Simulation summary

formula	space group	theory	remark	E_form [eV atom⁻¹]
Mo2SnS6	P-3m1, No. 164	LDA	doubtful: it includes the strain energy of another functional's geometry	-0.61
ordered Hf0.75Zr0.25N	Pmmm, No. 47	r²SCAN	-	-1.90